DFT results

At the TASK level, a regular Ge-Ge bond near the interface of nitrided GeO2 on Ge(001) (0.1 Å into the amorphous GeO2 from interface 2, at a site bonded to 3 Ge + 1 O) (remark: one site in one model; a metastable level in HSE06; not converged with the cell's size; the same calculation in HSE06 missed its lab check) shows an Et − Ev (-1/-2), Ge of 0.39 eV.
At the TASK level, interstitial hydrogen near the HfO2/Ge(001) heterointerface (5.3 Å into the Ge from interface 2, lower (001) face of Ge against HfO2, bonded to 2 Ge at charge +1 and to 1 Ge at charge -1) (remark: one site in one model; one charge is only metastable; its depth differs with its charge; the same calculation in HSE06 missed its lab check) shows an Et − Ev (+1/0), Ge of 0.79 eV.
According to HISS, a Ge dangling bond (backed by two Ge and one O) with Sb in place of the Ge near the interface of Al2O3 on Ge(001) (0.8 Å into the Ge from interface 1, the upper (001) face of Ge against Al2O3) (remark: one site in one model; one charge is only metastable; the same calculation in HSE06 missed its lab check) has an Et − Ev (-1/-2), Ge of 0.98 eV.